Computed values

DFT (PBEsol) predicts that the point defect V_N (q = 0) (next to 2 Hf, 2 Ti and 2 Zr) in tetragonal Hf1 N4 Ti1 Zr2 (I4/mmm) (32-atom cell) has a density of states N(E) averaged over approximately EF ± 0.4 eV of 0.382 states/eV per atom.
PBE+D3(BJ) gives monoclinic Pt1 Se4 Sn1 (P2/m) a mean layer spacing of 5.346 Å.
r2SCAN+D3(BJ)-ATM gives a (001)-oriented surface of monoclinic Ge1 O4 Sn1 (P21/c) (7.7 Å film) an EA of 5.86 eV.
revPBE+D3 gives the (11-20) surface of CdZnSeTe (R3m) (10.9 Å film) a computed minimum vertical band gap of 1.570 eV.
DFT-LDA gives a (100)-oriented surface of monoclinic Ge2 Ni1 Ru1 (P21) (14.3 Å film) a workfunction of 4.61 eV.
DFT (PBEsol) predicts that monoclinic O4 Ta1 Y1 (P21/c) has a minimum interatomic distance of 1.944 Å.
DFT (PBEsol) predicts that L10 PdPt has an average volume per atom of 14.7 A^3/atom.
revPBE gives a (0001) film of Co (about 14 Å thick) a total magnetic moment per atom of 1.67 Bohr magnetons per atom.
DFT (PBEsol) gives Si substituting for In (site 1 of 4) in In4AlSb5 (Cm) (1 in 12) (remark: doubtful) an energy of substitution of 0.93 eV.
r2SCAN meta-GGA predicts that the point defect Cd_Mg (next to 2 Cu and 10 Mg) in orthorhombic Cu1 Mg6 Sb1 (Amm2) (4.17% Cd) has a unit cell dimension a of 4.924 Å, a b lattice parameter of 6.171 Å, a c-axis lattice parameter of 11.11 Å, a ⟨d⟩ from the doped site to its 12 NNs of 3.100 Å and a ΔV_atom/V_atom of -0.780 %.
DFT (PBE) gives tetragonal Cd2 Eu1 Hg2 Lu3 (P-4m2) a heat of formation of -0.37 eV atom⁻¹.
DFT (PBE) gives the point defect Si_Sb in trigonal As1 Ga4 P2 Sb1 (P3m1) (1 in 4) (remark: doubtful) an energy of substitution of 0.12 eV.